DFT results

According to r2SCAN, Mn7AuN2 [P4/mmm] has a plasma frequency ω_p of 3.03 eV, an rms Fermi velocity ⟨v_F²⟩^(1/2) of 3.98 ×10⁵ m/s, a ρλ of 22.8 ×10⁻¹⁶ Ω m², a lowest plasma frequency ω_p of 3.02 eV, an ω_p,max of 3.05 eV and a best-axis ρλ of 22.6 ×10⁻¹⁶ Ω m². At the r2SCAN+rVV10 level, NpTe2I2 [C2/m] shows a largest spin magnetic moment in an atom-centered sphere of 3.57 Bohr magnetons. According to r2SCAN+U+rVV10 shifted to the HSE06 gap, MnGa2Br2Cl6 [C2/m, No. 12] has a photon energy at which the direct absorption coefficient reaches 1 μm⁻¹ of 4.91 eV, a calculated absorption onset relative to the band gap of 0.15 eV, a photon energy at which the direct absorption coefficient reaches 10 μm⁻¹ of 5.69 eV, an α at 589 nm (direct transitions only) of 0.00 per μm and a limiting efficiency of a 0.5-micrometre-thick solar cell based on the direct absorption spectrum of 0.0 %. At the r2SCAN level, Ag6Ga [R-3, No. 148] shows an unscreened Drude plasma frequency ħω_p of 7.48 eV, a plasmonic quality factor −ε_1/ε_2 at 633 nm of 3.3, an opaque-surface solar absorptance α_sol of 15 %, a fraction of daylight transmitted by a 10-nm-thick film of 44 %, a width of the hyperbolic region of 0.00 eV and an average imaginary part of the interband relative permittivity (800–2500 nm) of 41.